Calculated properties

DFT (PBEsol) gives TaNbCN (space group Pmm2) a frequency of the lowest Γ-point optical mode (negative values denote imaginary frequencies) of 166.9 cm⁻¹, an electron-phonon coupling constant λ of 0.421 and an electron mean free path at room temperature of 5.315 nm.
DFT (PBEsol) predicts that Ca2Zn3Se5 (space group R3m, rhombohedral) has a frequency of the lowest Γ-point optical mode (negative values denote imaginary frequencies) of -27.13 cm⁻¹, an average ε_∞ of 6.038 and a mean long-wavelength refractive index of 2.457.
DFT (r2SCAN) gives hexagonal InGaO3 (space group P6_3/mmc, hexagonal) ([0001], [11-20] shear strain component = +2.25%) a frequency of the lowest Γ-point optical mode (negative values denote imaginary frequencies) of 86.50 cm⁻¹, an average ε_∞ of 4.096 and a mean long-wavelength refractive index of 2.024.
PBEsol+D3(BJ) predicts that KInCl2 (space group R-3m) (remark: doubtful: it relaxed to a cell whose proportions differ from the given one's by over 8%) has a frequency of the lowest Γ-point optical mode (negative values denote imaginary frequencies) of -67.36 cm⁻¹.
WC gives NiAs-type PtSn (space group P63/mmc) (-0.8% biaxial strain in the (11-20) plane) a frequency of the lowest Γ-point optical mode (negative values denote imaginary frequencies) of 76.87 cm⁻¹.
DFT (r2SCAN) predicts that ScInN2 (space group P3m1) (at 4 GPa) has a frequency of the lowest Γ-point optical mode (negative values denote imaginary frequencies) of 128.1 cm⁻¹, an average κ_L at room temperature of 63.30 W/m·K, a κ_L perpendicular to c at room temperature of 70.66 W/m·K, a κ_L,c(300 K) of 48.58 W/m·K and a directionally averaged lattice thermal conductivity at room temperature without isotope scattering of 63.60 W/m·K.
DFT (r2SCAN) predicts that ordered W0.5Mo0.5Pt2 (space group P4/mmm, tetragonal) (ε_[001] = +2.4%, uniaxial) has a frequency of the lowest Γ-point optical mode (negative values denote imaginary frequencies) of 37.12 cm⁻¹.
DFT (PBEsol) predicts that GaAl2Bi3 (space group Imm2) has a frequency of the lowest Γ-point optical mode (negative values denote imaginary frequencies) of 37.43 cm⁻¹, an average κ_L at room temperature of 13.26 W/m·K and a directionally averaged lattice thermal conductivity at room temperature without isotope scattering of 13.29 W/m·K.
PET-OMAD-S+D3(BJ) (machine-learned potential) predicts that LiTiPdGa (space group F-43m, cubic) has a frequency of the lowest Γ-point optical mode (negative values denote imaginary frequencies) of 196.7 cm⁻¹.
PET-OMAD-S (machine-learned potential) predicts that Ag2CaPbBr6 (space group R3, rhombohedral) has a frequency of the lowest Γ-point optical mode (negative values denote imaginary frequencies) of 32.83 cm⁻¹.
DFT (PBEsol) gives Au2ZnSiTe4 (space group I-4, tetragonal) a frequency of the lowest Γ-point optical mode (negative values denote imaginary frequencies) of 21.99 cm⁻¹.
PET-OMat-S+D3(BJ) (machine-learned potential) gives chlorine monofluoride (space group P2_1/c, monoclinic) (P = 6 GPa) a frequency of the lowest Γ-point optical mode (negative values denote imaginary frequencies) of 90.33 cm⁻¹.
PET-MAD-S 1.6 (machine-learned potential) predicts that wurtzite SiGe (space group P63mc) has a frequency of the lowest Γ-point optical mode (negative values denote imaginary frequencies) of 81.09 cm⁻¹.
PET-OMat-S (machine-learned potential) gives TiVSn2O8 (space group Immm, orthorhombic) a frequency of the lowest Γ-point optical mode (negative values denote imaginary frequencies) of 39.33 cm⁻¹.
DFT (r2SCAN) gives Ti3Zn2Ga (space group P4/mmm, tetragonal) a frequency of the lowest Γ-point optical mode (negative values denote imaginary frequencies) of 107.4 cm⁻¹.
PET-OMat-S+D3(BJ) (machine-learned potential) gives BeMgSn2P4 (space group I-42m, tetragonal) (using the BeMgSn2As4 cell parameters) a frequency of the lowest Γ-point optical mode (negative values denote imaginary frequencies) of 92.93 cm⁻¹.
PET-OMat-S+D3(BJ) (machine-learned potential) gives TiSnS4 (space group P3m1, trigonal) (biaxial ε_∥ = -1%, (0001) plane) a frequency of the lowest Γ-point optical mode (negative values denote imaginary frequencies) of 22.76 cm⁻¹.
DFT (LDA) predicts that ZnHgS2 (space group P3m1) has a frequency of the lowest Γ-point optical mode (negative values denote imaginary frequencies) of 20.64 cm⁻¹.
PET-MAD-S 1.6 (machine-learned potential) gives BaScMg (space group Imma, orthorhombic) a frequency of the lowest Γ-point optical mode (negative values denote imaginary frequencies) of 67.72 cm⁻¹.
PET-MAD-S 1.6 (machine-learned potential) gives Sr2MgSb2 (space group Cmc2_1, orthorhombic) (-2.4% uniaxial deformation along [001], cell otherwise fixed) a frequency of the lowest Γ-point optical mode (negative values denote imaginary frequencies) of 62.23 cm⁻¹.
DFT (PBEsol) gives KNaCu2Br4 (space group I222) a frequency of the lowest Γ-point optical mode (negative values denote imaginary frequencies) of 38.74 cm⁻¹, an average ε_∞ of 3.689 and a mean long-wavelength refractive index of 1.921.
DFT (r2SCAN) gives BaMgTe2 (space group R3m) a frequency of the lowest Γ-point optical mode (negative values denote imaginary frequencies) of 71.69 cm⁻¹, an average κ_L at room temperature of 1.450 W/m·K, a κ_L perpendicular to c at room temperature of 1.280 W/m·K, a κ_L,c(300 K) of 1.790 W/m·K and a directionally averaged lattice thermal conductivity at room temperature without isotope scattering of 1.459 W/m·K.
DFT (r2SCAN) predicts that Ca3Mg (space group Pm-3m, cubic) has a frequency of the lowest Γ-point optical mode (negative values denote imaginary frequencies) of 122.1 cm⁻¹.
DFT (r2SCAN) predicts that cubic CaSiO3 perovskite (space group Pm-3m) (+4.5% biaxial strain in the (110) plane, other dimensions held) has a frequency of the lowest Γ-point optical mode (negative values denote imaginary frequencies) of 126.8 cm⁻¹, an average ε_∞ of 3.623 and a mean long-wavelength refractive index of 1.903. Measurements on unstrained CaSiO3 (wollastonite, P-1) find a refractive index of 1.63 (at 589 nm, single value).